Q: What does ωB97M-V/SMD//B3LYP-D4 give for the aqueous cleavage of the Ti-N bond of Ti(OH)3-NHTi(OH)3 (a cluster model of the oxidised surface of a nitride of Ti) by OH⁻ (3 further explicit waters, etchant at 1 mol/L, hydrolysis) (remark: this method missed its lab check; the metal has fewer neighbors than in many solids, so may react far more easily than its film; the metal may hold too few waters; ωB97M-V's barriers on metals are below measured ones; forms with a further bridge, which can be much lower, were left out)?
A: The ΔE‡_elec(gas) contribution to ΔG‡ (25 °C) is 9.4 kJ mol⁻¹, the solvation part of ΔG_act (continuum model, T = 25 °C) is 30.6 kJ mol⁻¹, the ZPE part of the Gibbs barrier (25 °C) is -20.2 kJ mol⁻¹, the ΔH‡_thermal (25 °C, excl. ZPE) is 3.9 kJ mol⁻¹ and the contribution of the entropy of activation to ΔG‡ at 25 °C (−TΔS‡) is -9.0 kJ mol⁻¹.

Q: What does ωB97M-V/SMD//B3LYP-D4 give for the aqueous-phase scission of the Si-O linkage by H₃PO₄ in the Si(CH₃)₂(OH)-OSi(OH)₃ cluster representing a low-κ SiCOH dielectric (explicit solvation by 3 extra waters, 1 molar etchant, direct channel, not via an adduct) (remark: this method missed its lab check)?
A: The ΔE‡_elec(gas) contribution to ΔG‡ (25 °C) is -47.4 kJ mol⁻¹, the solvation part of ΔG_act (continuum model, T = 25 °C) is 79.7 kJ mol⁻¹, the ZPE part of the Gibbs barrier (25 °C) is 2.9 kJ mol⁻¹, the ΔH‡_thermal (25 °C, excl. ZPE) is -2.4 kJ mol⁻¹ and the contribution of the entropy of activation to ΔG‡ at 25 °C (−TΔS‡) is 61.8 kJ mol⁻¹.

Q: What does ωB97M-V/SMD//B3LYP-D4 give for the Y–O bond-breaking reaction between HF₂⁻ and Y(OH)₂(H₂O)-OSi(OH)₃ (yttrium silicate in the cluster approximation) under aqueous conditions (3 extra explicit H2O, [etchant] = 1 M, incoming ligand coordinates to the metal first) (remark: this method missed its lab check; the metal has fewer neighbors than in many solids, so may react far more easily than its film; the metal may hold too few waters; ωB97M-V's barriers on metals are below measured ones; forms with a further bridge, which can be much lower, were left out)?
A: The ΔE‡_elec(gas) contribution to ΔG‡ (25 °C) is 29.4 kJ mol⁻¹, the solvation part of ΔG_act (continuum model, T = 25 °C) is 17.0 kJ mol⁻¹, the ZPE part of the Gibbs barrier (25 °C) is -2.4 kJ mol⁻¹, the ΔH‡_thermal (25 °C, excl. ZPE) is -3.9 kJ mol⁻¹ and the contribution of the entropy of activation to ΔG‡ at 25 °C (−TΔS‡) is 7.4 kJ mol⁻¹.

Q: What does ωB97M-V/SMD//B3LYP-D4 give for the oxidative attack of aqueous H₂O₂, accompanied by the F⁻ ion, on the Si–Ge bond of the SiGe model cluster SiH₂(GeH₃)-GeH₃ (multi-step oxidation pathway, 3 extra explicit waters, 1 mol L⁻¹ pre-associated etchant) (remark: this method missed its lab check; ωB97M-V's barriers for Ge and SiGe are far above those from measured etch rates)?
A: The ΔE‡_elec(gas) contribution to ΔG‡ (25 °C) is -8.2 kJ mol⁻¹, the solvation part of ΔG_act (continuum model, T = 25 °C) is 73.7 kJ mol⁻¹, the ZPE part of the Gibbs barrier (25 °C) is -5.9 kJ mol⁻¹, the ΔH‡_thermal (25 °C, excl. ZPE) is 2.5 kJ mol⁻¹ and the contribution of the entropy of activation to ΔG‡ at 25 °C (−TΔS‡) is 45.3 kJ mol⁻¹.

Q: What does ωB97M-V/SMD//B3LYP-D4 give for aqueous acid attack by H₃O⁺ on cluster-modeled low-k organosilicate (Si(CH₃)₂(OH)-OSi(OH)₃) with hydrolytic Si-O bond rupture (associative pathway, 3 additional explicit waters, etchant concentration 1 mol/L) (remark: this method missed its lab check; probably too high, as the hydronium must stay beside the bond)?
A: The ΔE‡_elec(gas) contribution to ΔG‡ (25 °C) is 11.3 kJ mol⁻¹, the solvation part of ΔG_act (continuum model, T = 25 °C) is 10.6 kJ mol⁻¹, the ZPE part of the Gibbs barrier (25 °C) is 14.3 kJ mol⁻¹, the ΔH‡_thermal (25 °C, excl. ZPE) is -3.7 kJ mol⁻¹ and the contribution of the entropy of activation to ΔG‡ at 25 °C (−TΔS‡) is 62.6 kJ mol⁻¹.

Q: What does ωB97M-V/SMD//B3LYP-D4 give for Si nitride Si-N scission by HF (Si(NH₂)(OH)₂-NHSiH₃ cluster, aqueous phase) (associative pathway, 3 additional explicit waters, etchant concentration 1 mol/L) (remark: this method missed its lab check; probably overstates the barrier, as another protonated group would leave first; ωB97M-V's Si-N barriers are far below those from measured etch rates)?
A: The ΔE‡_elec(gas) contribution to ΔG‡ (25 °C) is 49.4 kJ mol⁻¹, the solvation part of ΔG_act (continuum model, T = 25 °C) is 6.0 kJ mol⁻¹, the ZPE part of the Gibbs barrier (25 °C) is -0.2 kJ mol⁻¹, the ΔH‡_thermal (25 °C, excl. ZPE) is -4.4 kJ mol⁻¹ and the contribution of the entropy of activation to ΔG‡ at 25 °C (−TΔS‡) is 10.6 kJ mol⁻¹.

Q: What does ωB97M-V/SMD//B3LYP-D4 give for the aqueous cleavage of the Si-Si bond of SiH2(SiH3)-SiH3 (a cluster model of silicon) by HF (no further explicit waters, etchant at 1 mol/L, direct path with no adduct) (remark: this method missed its lab check)?
A: The ΔE‡_elec(gas) contribution to ΔG‡ (25 °C) is 179.2 kJ mol⁻¹, the solvation part of ΔG_act (continuum model, T = 25 °C) is -18.9 kJ mol⁻¹, the ZPE part of the Gibbs barrier (25 °C) is -1.9 kJ mol⁻¹, the ΔH‡_thermal (25 °C, excl. ZPE) is -2.0 kJ mol⁻¹ and the contribution of the entropy of activation to ΔG‡ at 25 °C (−TΔS‡) is 31.3 kJ mol⁻¹.

Q: What does ωB97M-V/SMD//B3LYP-D4 give for aqueous-phase Si–F scission of Si(OH)₃-F by the OH⁻ ion (associative pathway, 3 additional explicit waters, etchant concentration 1 mol/L) (remark: this method missed its lab check)?
A: The ΔE‡_elec(gas) contribution to ΔG‡ (25 °C) is 52.9 kJ mol⁻¹, the solvation part of ΔG_act (continuum model, T = 25 °C) is -8.3 kJ mol⁻¹, the ZPE part of the Gibbs barrier (25 °C) is -3.5 kJ mol⁻¹, the ΔH‡_thermal (25 °C, excl. ZPE) is -4.5 kJ mol⁻¹ and the contribution of the entropy of activation to ΔG‡ at 25 °C (−TΔS‡) is 11.3 kJ mol⁻¹.

Task: estimate the ωB97M-V/SMD//B3LYP-D4 result for the aqueous cleavage of the Si-C bond of Si(OH)3-CH=CH2 (a cluster model of a low-k film, as made or after a plasma) by acid hydrolysis with H3O⁺ (explicit solvation by 3 extra waters, 1 molar etchant, direct channel, not via an adduct) (remark: this method missed its lab check; probably too high, as the hydronium must stay beside the bond).
Answer: ΔE‡_elec(gas) contribution to ΔG‡ (25 °C) 36.7 kJ mol⁻¹, solvation part of ΔG_act (continuum model, T = 25 °C) 39.1 kJ mol⁻¹, ZPE part of the Gibbs barrier (25 °C) 5.0 kJ mol⁻¹, ΔH‡_thermal (25 °C, excl. ZPE) -5.4 kJ mol⁻¹ and contribution of the entropy of activation to ΔG‡ at 25 °C (−TΔS‡) 63.9 kJ mol⁻¹

Q: What does ωB97M-V/SMD//B3LYP-D4 give for the aqueous cleavage of the Hf-O bond of Hf(OH)3-OZr(OH)3 (a cluster model of doped or mixed HfO2) by HCl (3 additional explicit water molecules, 1 M preassociated etchant, incoming ligand binds to the metal first) (remark: this method missed its lab check; the metal has fewer neighbors than in many solids, so may react far more easily than its film; the metal may hold too few waters; ωB97M-V's barriers on metals are below measured ones; forms with a further bridge, which can be much lower, were left out)?
A: The ΔE‡_elec(gas) contribution to ΔG‡ (25 °C) is 50.2 kJ mol⁻¹, the solvation part of ΔG_act (continuum model, T = 25 °C) is 29.1 kJ mol⁻¹, the ZPE part of the Gibbs barrier (25 °C) is 0.6 kJ mol⁻¹, the ΔH‡_thermal (25 °C, excl. ZPE) is -4.0 kJ mol⁻¹ and the contribution of the entropy of activation to ΔG‡ at 25 °C (−TΔS‡) is 6.1 kJ mol⁻¹.

Q: What does ωB97M-V/SMD//B3LYP-D4 give for the GeH(SiH₃)₂-GeH₃/H2O etch reaction (SiGe cluster model, Ge-Ge bond breaking, aqueous) (3 additional explicit water molecules, pure water, direct pathway without an adduct) (remark: this method missed its lab check; ωB97M-V's barriers for Ge and SiGe are far above those from measured etch rates)?
A: The ΔE‡_elec(gas) contribution to ΔG‡ (25 °C) is 169.1 kJ mol⁻¹, the solvation part of ΔG_act (continuum model, T = 25 °C) is -25.2 kJ mol⁻¹, the ZPE part of the Gibbs barrier (25 °C) is 0.4 kJ mol⁻¹, the ΔH‡_thermal (25 °C, excl. ZPE) is 1.1 kJ mol⁻¹ and the contribution of the entropy of activation to ΔG‡ at 25 °C (−TΔS‡) is 42.1 kJ mol⁻¹.

Task: estimate the ωB97M-V/SMD//B3LYP-D4 result for the breaking of the Ge-Si bond in a cluster model of SiGe, Ge(SiH₃)₂F-SiH₃, on reaction with HF in the aqueous phase (associative pathway, 3 additional explicit waters, etchant concentration 1 mol/L) (remark: this method missed its lab check; ωB97M-V's barriers for Ge and SiGe are far above those from measured etch rates).
Answer: ΔE‡_elec(gas) contribution to ΔG‡ (25 °C) 139.3 kJ mol⁻¹, solvation part of ΔG_act (continuum model, T = 25 °C) -27.4 kJ mol⁻¹, ZPE part of the Gibbs barrier (25 °C) -4.7 kJ mol⁻¹, ΔH‡_thermal (25 °C, excl. ZPE) 2.1 kJ mol⁻¹ and contribution of the entropy of activation to ΔG‡ at 25 °C (−TΔS‡) 46.3 kJ mol⁻¹

Q: What does ωB97M-V/SMD//B3LYP-D4 give for the aqueous cleavage of the Si-N bond of Si(OH)3-NHSiH3 (a cluster model of silicon nitride) by NH2O⁻ (3 further explicit waters, etchant at 1 mol/L, associative path) (remark: this method missed its lab check; ωB97M-V's Si-N barriers are far below those from measured etch rates)?
A: The ΔE‡_elec(gas) contribution to ΔG‡ (25 °C) is 60.9 kJ mol⁻¹, the solvation part of ΔG_act (continuum model, T = 25 °C) is -8.8 kJ mol⁻¹, the ZPE part of the Gibbs barrier (25 °C) is -5.5 kJ mol⁻¹, the ΔH‡_thermal (25 °C, excl. ZPE) is -4.7 kJ mol⁻¹ and the contribution of the entropy of activation to ΔG‡ at 25 °C (−TΔS‡) is 12.5 kJ mol⁻¹.

Q: What does ωB97M-V/SMD//B3LYP-D4 give for Ge-H bond cleavage in Ge(SiH₃)₃-H (SiGe cluster model) by aqueous HF₂⁻ (explicit solvation by 3 extra waters, 1 molar etchant, direct channel, not via an adduct) (remark: this method missed its lab check; ωB97M-V's barriers for Ge and SiGe are far above those from measured etch rates)?
A: The ΔE‡_elec(gas) contribution to ΔG‡ (25 °C) is 42.4 kJ mol⁻¹, the solvation part of ΔG_act (continuum model, T = 25 °C) is 42.5 kJ mol⁻¹, the ZPE part of the Gibbs barrier (25 °C) is 1.5 kJ mol⁻¹, the ΔH‡_thermal (25 °C, excl. ZPE) is 2.3 kJ mol⁻¹ and the contribution of the entropy of activation to ΔG‡ at 25 °C (−TΔS‡) is 50.1 kJ mol⁻¹.

Q: What does ωB97M-V/SMD//B3LYP-D4 give for the aqueous oxidation of the Si-Si bond of Si(SiH3)2(OH)-SiH3 (a cluster model of silicon) by HO2⁻ (6 further explicit waters, etchant at 1 mol/L, multistep oxidation) (remark: this method missed its lab check)?
A: The ΔE‡_elec(gas) contribution to ΔG‡ (25 °C) is 0.9 kJ mol⁻¹, the solvation part of ΔG_act (continuum model, T = 25 °C) is 24.6 kJ mol⁻¹, the ZPE part of the Gibbs barrier (25 °C) is 1.8 kJ mol⁻¹, the ΔH‡_thermal (25 °C, excl. ZPE) is -3.1 kJ mol⁻¹ and the contribution of the entropy of activation to ΔG‡ at 25 °C (−TΔS‡) is 9.0 kJ mol⁻¹.

Task: estimate the ωB97M-V/SMD//B3LYP-D4 result for the SiON wet-etch step in which OH⁻ cleaves the Si-O bond of the model cluster Si(OSiH₃)₂(NH₂)-OSiH₃ in water (associative pathway, 3 additional explicit waters, etchant concentration 1 mol/L) (remark: this method missed its lab check).
Answer: ΔE‡_elec(gas) contribution to ΔG‡ (25 °C) -98.0 kJ mol⁻¹, solvation part of ΔG_act (continuum model, T = 25 °C) 61.5 kJ mol⁻¹, ZPE part of the Gibbs barrier (25 °C) 18.0 kJ mol⁻¹, ΔH‡_thermal (25 °C, excl. ZPE) -5.9 kJ mol⁻¹ and contribution of the entropy of activation to ΔG‡ at 25 °C (−TΔS‡) 69.2 kJ mol⁻¹

Task: estimate the ωB97M-V/SMD//B3LYP-D4 result for aqueous Si-Si bond oxidation by H₂O₂ with added HF in the Si(SiH₃)F₂-SiH₃ cluster used to model silicon (multi-step oxidation pathway, 3 extra explicit waters, 1 mol L⁻¹ pre-associated etchant) (remark: this method missed its lab check).
Answer: ΔE‡_elec(gas) contribution to ΔG‡ (25 °C) 5.3 kJ mol⁻¹, solvation part of ΔG_act (continuum model, T = 25 °C) 8.4 kJ mol⁻¹, ZPE part of the Gibbs barrier (25 °C) 0.4 kJ mol⁻¹, ΔH‡_thermal (25 °C, excl. ZPE) -1.3 kJ mol⁻¹ and contribution of the entropy of activation to ΔG‡ at 25 °C (−TΔS‡) 56.2 kJ mol⁻¹

Q: What does ωB97M-V/SMD//B3LYP-D4 give for wet-chemical Ge-Si bond oxidation in SiGe (Ge(SiH₃)(OH)₂-SiH₃ cluster) by aqueous H₂O₂ containing HCl (multi-step oxidation pathway, 3 extra explicit waters, 1 mol L⁻¹ pre-associated etchant) (remark: this method missed its lab check; ωB97M-V's barriers for Ge and SiGe are far above those from measured etch rates)?
A: The ΔE‡_elec(gas) contribution to ΔG‡ (25 °C) is -1.5 kJ mol⁻¹, the solvation part of ΔG_act (continuum model, T = 25 °C) is 25.6 kJ mol⁻¹, the ZPE part of the Gibbs barrier (25 °C) is 2.8 kJ mol⁻¹, the ΔH‡_thermal (25 °C, excl. ZPE) is -0.5 kJ mol⁻¹ and the contribution of the entropy of activation to ΔG‡ at 25 °C (−TΔS‡) is 54.1 kJ mol⁻¹.

Q: What does ωB97M-V/SMD//B3LYP-D4 give for the aqueous-phase scission of the Si-O linkage by H₂SO₄ in the Si(CH₃)₃-OSiH₃ cluster representing a low-κ SiCOH dielectric (extra explicit H2O: 3, etchant: 1 mol/L, preassociated, pathway: direct, no adduct) (remark: this method missed its lab check)?
A: The ΔE‡_elec(gas) contribution to ΔG‡ (25 °C) is -24.9 kJ mol⁻¹, the solvation part of ΔG_act (continuum model, T = 25 °C) is 56.9 kJ mol⁻¹, the ZPE part of the Gibbs barrier (25 °C) is 5.6 kJ mol⁻¹, the ΔH‡_thermal (25 °C, excl. ZPE) is 4.2 kJ mol⁻¹ and the contribution of the entropy of activation to ΔG‡ at 25 °C (−TΔS‡) is 46.2 kJ mol⁻¹.

Q: What does ωB97M-V/SMD//B3LYP-D4 give for the aqueous cleavage of the In-N bond of [In(OH)3-NH2]⁻ (a cluster model of InN in an alkali) by HF with H3O⁺ (3 further explicit waters, etchant at 1 mol/L, its parts already together, a path on which the metal first binds the new group) (remark: this method missed its lab check; the metal has fewer neighbors than in many solids, so may react far more easily than its film; the metal may hold too few waters; ωB97M-V's barriers on metals are below measured ones)?
A: The ΔE‡_elec(gas) contribution to ΔG‡ (25 °C) is 25.6 kJ mol⁻¹, the solvation part of ΔG_act (continuum model, T = 25 °C) is 23.2 kJ mol⁻¹, the ZPE part of the Gibbs barrier (25 °C) is -1.9 kJ mol⁻¹, the ΔH‡_thermal (25 °C, excl. ZPE) is -0.3 kJ mol⁻¹ and the contribution of the entropy of activation to ΔG‡ at 25 °C (−TΔS‡) is 0.3 kJ mol⁻¹.

Task: estimate the ωB97M-V/SMD//B3LYP-D4 result for the aqueous cleavage of the Si-O bond of Si(OH)3-OSn(OH)3 (a cluster model of a silicate of Sn) by acid hydrolysis with H3O⁺ (3 further explicit waters, etchant at 1 mol/L, associative path) (remark: this method missed its lab check; the metal has fewer neighbors than in many solids, so may react far more easily than its film; the metal may hold too few waters; forms with a further bridge, which can be much lower, were left out).
Answer: ΔE‡_elec(gas) contribution to ΔG‡ (25 °C) 87.8 kJ mol⁻¹, solvation part of ΔG_act (continuum model, T = 25 °C) -25.5 kJ mol⁻¹, ZPE part of the Gibbs barrier (25 °C) -4.4 kJ mol⁻¹, ΔH‡_thermal (25 °C, excl. ZPE) -5.7 kJ mol⁻¹ and contribution of the entropy of activation to ΔG‡ at 25 °C (−TΔS‡) 11.7 kJ mol⁻¹

Q: What does ωB97M-V/SMD//B3LYP-D4 give for the aqueous cleavage of the B-O bond of [B(OH)3-OSiH3]⁻ (a cluster model of borosilicate glass) by OH⁻ (3 further explicit waters, etchant at 1 mol/L, dissociative path) (remark: this method missed its lab check; continuum solvation is poor at so high a charge)?
A: The ΔE‡_elec(gas) contribution to ΔG‡ (25 °C) is 227.3 kJ mol⁻¹, the solvation part of ΔG_act (continuum model, T = 25 °C) is -230.7 kJ mol⁻¹, the ZPE part of the Gibbs barrier (25 °C) is 9.5 kJ mol⁻¹, the ΔH‡_thermal (25 °C, excl. ZPE) is -2.4 kJ mol⁻¹ and the contribution of the entropy of activation to ΔG‡ at 25 °C (−TΔS‡) is 55.2 kJ mol⁻¹.

Q: What does ωB97M-V/SMD//B3LYP-D4 give for the aqueous cleavage of the Si-H bond of Si(SiH3)(NH2)(OH)-H (a cluster model of silicon with nitrogen) by OH⁻ (associative pathway, 3 additional explicit waters, etchant concentration 1 mol/L) (remark: this method missed its lab check)?
A: The ΔE‡_elec(gas) contribution to ΔG‡ (25 °C) is 34.1 kJ mol⁻¹, the solvation part of ΔG_act (continuum model, T = 25 °C) is 6.6 kJ mol⁻¹, the ZPE part of the Gibbs barrier (25 °C) is -1.1 kJ mol⁻¹, the ΔH‡_thermal (25 °C, excl. ZPE) is -3.5 kJ mol⁻¹ and the contribution of the entropy of activation to ΔG‡ at 25 °C (−TΔS‡) is 8.5 kJ mol⁻¹.

Q: What does ωB97M-V/SMD//B3LYP-D4 give for the oxidation of the Ge–H bond in the Ge cluster model GeH(GeH₃)(OH)-H by H₂O₂ in aqueous solution (one-step oxidation, [etchant] = 1 M, 3 extra explicit H2O) (remark: this method missed its lab check; B3LYP-D4 and ωB97M-V disagree, so the saddle may be misplaced; probably too high, as this functional overestimates saddles with a long O-O bond; ωB97M-V's barriers for Ge and SiGe are far above those from measured etch rates)?
A: The ΔE‡_elec(gas) contribution to ΔG‡ (25 °C) is 67.4 kJ mol⁻¹, the solvation part of ΔG_act (continuum model, T = 25 °C) is 45.1 kJ mol⁻¹, the ZPE part of the Gibbs barrier (25 °C) is -3.8 kJ mol⁻¹, the ΔH‡_thermal (25 °C, excl. ZPE) is -0.4 kJ mol⁻¹ and the contribution of the entropy of activation to ΔG‡ at 25 °C (−TΔS‡) is 51.4 kJ mol⁻¹.